DFT results

We ran ωB97M-V//r²SCAN+rVV10 on the reaction O-H* + HfCp2Me2 → O-Hf(C5H5)2Me* + CH4 (HfCp2Me2 = bis(cyclopentadienyl)dimethylhafnium) on amorphous HfO2 with 6.7 OH per nm² (1.19 nm² cell) (remark: r2SCAN+rVV10 missed its lab check on barriers; one patch of a glass that a learned potential made) and found that its activation barrier (from the adsorbed state) is 0.98 eV and its transition-state energy (relative to the separated reactants) is -0.33 eV. When the reaction CHOH* → HCO* + H* on Ir(111) is calculated with harmonic transition-state theory on optB88-vdW//rev-vdW-DF2 (remark: the same calculation in rev-vdW-DF2 missed its lab check on barriers), the log10 of the forward rate constant in s⁻¹ (200 °C) is 10.1, the log10 of the forward rate constant in s⁻¹ (300 °C) is 10.6, the log10 of the forward rate constant in s⁻¹ (400 °C) is 10.9 and the log10 of the backward rate constant in s⁻¹ (300 °C, per site at unit coverages) is 7.5. When Ge dangling bond with two Ge and one O back bonds near the Ge(001)/GeO2 interface (0.9 Å into the Ge from interface 1, total charge 0, reaction: Ge-H → bare Ge + H in a nearby bond) is calculated with r²SCAN (remark: one path at one site in one model; more than one step, with one saddle converged; only H's modes are counted; not checked against measurements), the zero-point correction to the forward barrier (with hydrogen) is -0.068 eV, the zero-point correction to the forward barrier (with deuterium) is -0.048 eV, the zero-point correction to the reverse barrier (with hydrogen) is -0.040 eV, the zero-point correction to the reverse barrier (with deuterium) is -0.029 eV, the zero-point correction to the reaction energy (with hydrogen) is -0.028 eV and the zero-point correction to the reaction energy (with deuterium) is -0.020 eV. We ran harmonic transition-state theory on rev-vdW-DF2 on the reaction TaF5* + Si* → TaF4* + SiF* on Si-terminated TaSi2(10-12) (remark: this method missed its lab check on barriers) and found that its log10 of the forward rate constant in s⁻¹ (200 °C, per site at unit coverages) is 5.6, its log10 of the forward rate constant in s⁻¹ (300 °C, per site at unit coverages) is 6.8, its log10 of the forward rate constant in s⁻¹ (400 °C, per site at unit coverages) is 7.7 and its log10 of the backward rate constant in s⁻¹ (300 °C, per site at unit coverages) is 2.1. We ran optB88-vdW//r²SCAN+rVV10 on MoOF4 adsorbed on OH-terminated amorphous TiO2 (4.1 OH nm⁻²) (1.46 nm² cell) (remark: not checked against measurements; one patch of a glass that a learned potential made) and found that its molecular adsorption energy (negative if bound) is -1.30 eV. We ran dielectric-dependent range-separated hybrid r²SCAN on Ti on Te's site in free-standing monolayer 2H-MoTe2 (remark: the same atoms are lower as another defect; such values missed their lab check) and found that its transition level above valence band (0/-1) is 1.62 eV, its transition level below conduction band (0/-1) is 0.28 eV and its transition level relative to the vacuum level (0/-1) is -3.78 eV. We ran rev-vdW-DF2 on the surface reaction N2H4(ads) → 2 NH2(ads) on Mo(110) with 1.7 preadsorbed Cp ligands per nm² (1.75 nm² cell) (remark: this method missed its lab check on clean surfaces' barriers) and found that its activation barrier from the adsorbed reactant is 0.23 eV and its reverse activation barrier from the separately adsorbed products is 3.01 eV. We ran DD-RSH-CAM on C on Zn's site in Zn2SnO4 [P4122] (on the 4a site with 6 O neighbours at a mean 2.13 Å) and found that its distance from the C atom to its nearest neighbour, O (charge +2) is 1.27 Å and its displacement of the C atom from the lattice site (charge +2) is 1.01 Å. When the etch step NF3(g) → 3 F (each on 1 Si) + N (on 1 N), with the surface's Si-N parted (NF3 breaking its N-F bond) on pristine β-Si3N4(0001) (1.50 nm² cell) is calculated with r²SCAN+rVV10 (remark: the surface is metastable, as it has a lower form; charges from the smooth valence density), the total Bader charge of the atoms that came from the gas (with the products adsorbed) is -2.24 e. When Sr-doped polar orthorhombic HfO2 (Pca2₁) with Sr on 3.12% of cation sites and charge-compensating vacancies on 1.56% of O sites ((001) film at -2% biaxial strain, one quasi-random Hf31SrO63 cell, single domain, axis 1 the long one and 3 along the polarization as counted from fluorite) is calculated with r²SCAN+rVV10 (remark: not checked against measurements), the piezoelectric constant e33 is -0.89 C/m², the piezoelectric constant e31 is -0.83 C/m², the piezoelectric constant e32 is -1.60 C/m², the piezoelectric constant e15 is -0.05 C/m² and the piezoelectric constant e24 is 0.68 C/m². When the reaction Si-N + H2 → Si-H + H-N of one molecule with one Si-N bond in Si40O40N18C10H14 model of amorphous SiOCN with 11 at.% hydrogen (at one 1.77 Å bond picked as typical, with the attacked Si bonded to 1 O, 2 N and 1 C, and the leaving N to 3 Si at angles of 107° and 122° to the bond, in the product) is calculated with r²SCAN+rVV10 (remark: the glass is a bond-switching model; the attacked bond doesn't fully break), the distance from the attacked Si to the leaving N is 2.03 Å, the distance from the attacked Si to the molecule's attacking H is 1.52 Å, the distance from the molecule's attacking H to the transferred H is 2.11 Å and the distance from the leaving N to the transferred H is 1.03 Å. When atomic O adsorbed on bare tetragonal SrTiO3(001), TiO2-ended (coverage 0.83 per nm²) is calculated with r²SCAN+rVV10 (remark: the real surface's reconstruction is left out), the net Bader charge on the adsorbate is -0.52 e, the vacuum level shift on adsorption is 0.20 eV and the magnitude of the adsorbate's Hirshfeld spin moment is 0.00 μB. We ran rev-vdW-DF2//r²SCAN+rVV10 on the reaction 1/2 I2(g) → I(surface) on initially clean Al(110) after adsorption of 1.1 I atoms per nm² (0.90 nm² cell) (remark: r2SCAN+rVV10 missed its lab check) and found that its mean reaction energy (from zero up to this coverage) is -1.59 eV. When dissociative electron capture by gaseous HfO(OH)2 to give Hf(OH)2⁻ and atomic oxygen is calculated with ωB97M-V//ωB97X-D3(BJ) (remark: not checked against measurements), the thermochemical threshold energy at 0 K is 6.68 eV. We ran r²SCAN on O interstitial in a TaN(001)/amorphous Al2O3/TaN(001) stack with 4.8 additional O per nm² (2.0 Å from the electrode's outer plane at interface 2, 8.0×10¹³ per cm²) (remark: one site in one model; the defect moves or rebonds away from this site; includes a wider rearrangement of the stack; not checked against measurements) and found that its formation energy at the electrode's Fermi level (against O2 molecules) is -3.23 eV. We ran LAK on r²SCAN geometries on an O atom (bonded to 1 In, 1 Ga and 2 Zn; 3.57 Å from the defect) at interstitial H (charge -1; as H on metal; nearest metals Zn at 1.7 Å, Zn at 1.7 Å, Ga at 2.8 Å, Zn at 3.4 Å and Ga at 3.5 Å) in amorphous InGaZnO4 (remark: such values missed their lab check; a learned potential made the glass; usually not the lowest form at this charge; includes a lasting rearrangement of the glass) and found that its quadrupole coupling C_Q of ¹⁷O is 2.83 MHz.